{"formula": "Co5Al6", "sg": "Immm", "xc": "DFT (r2SCAN)", "remark": "metallic, and in good metals electrons carry most of the heat", "Pugh's ratio B/G": 1.36, "longitudinal speed of sound [km s⁻¹]": 7.29, "vt [km s⁻¹]": 4.44, "average acoustic velocity [km s⁻¹]": 4.91, "ΘD [K]": 635, "κ_min [W/mK]": 1.7}